Simulation summary

With GGA-PBEsol, we obtain for neutral V_Al (site 1 of 3) in ordered Ga0.5Al0.5Sb (Pmm2, orthorhombic) (24-atom cell) a calculated widest gap near the Fermi level of 0.244 eV and a calculated gap between filled and empty levels of 0.000 eV.
With GGA-PBEsol, we obtain for the (001) surface of MoCoGe (Pnma) (10.4 Å film) a density of states within about 0.2 eV of the Fermi level of 0.940 states/eV per atom.
Calculations on Nb4SnAuC2 (C2/m, monoclinic) with PET-OMat-S (machine-learned potential) yield a bulk modulus of 166 GPa.
Calculations on Se_B (9-fold site) in Nb3B4 (C2/m, monoclinic) (1 in 20) with r2SCAN+rVV10 yield a substitution energy of 4.87 eV.
Calculations on Ag_K in KCuBi2S4 (P21, monoclinic) (1 in 4) with GGA-PBEsol yield a calculated widest gap near the Fermi level of 0.553 eV and a calculated gap between filled and empty levels of 0.553 eV.
Calculations on the (100) surface of TiNbMoCo (Imm2) (8.0 Å film) with r2SCAN meta-GGA (remark: doubtful: the cells may differ in a second way, such as a distortion that only some of them made, so their differences needn't come from the stated change) yield a spin polarisation near the Fermi level of -5.81 % and a largest spin moment on one atom of 1.497 μB.
With r2SCAN meta-GGA, we obtain for neutral Zn_Au (next to 1 Zn) in Ba6PtAu2Zn (R3, rhombohedral) (30-atom cell) a density of states within about 0.4 eV of the Fermi level of 0.823 states/eV per atom.
Calculations on F substituting for N (next to 3 Hf and 3 Zr) in Hf3Zr5N8 (R-3m) (1 in 16) with N12 yield a substitution energy of 0.34 eV.
Calculations on Ti4GaC2S(11-20) (P-6m2, hexagonal) (6.2 Å film) with HSE06 hybrid DFT yield a work function of 3.44 eV.
Calculations on neutral Ni_Mn in Mn2Fe5Ni3 (P2/m, monoclinic) (40-atom cell) with BEEF-vdW yield a density of states within about 0.4 eV of the Fermi level of 1.084 states/eV per atom, a spin polarisation near the Fermi level of -33.00 %, a net spin moment of the cell of 83.05 μB and a largest spin moment on one atom of 3.133 μB.
With r2SCAN+rVV10, we obtain for neutral V_Fe in huntite-type LaFe3B4O12 (40-atom cell) (remark: not the ground state) a net spin moment of the cell of 22 μB and a largest spin moment on one atom of 4.125 μB.
Calculations on NbRh3In2 (P4/mmm) with HSE06 hybrid DFT yield a density of states within about 0.4 eV of the Fermi level of 0.411 states/eV per atom.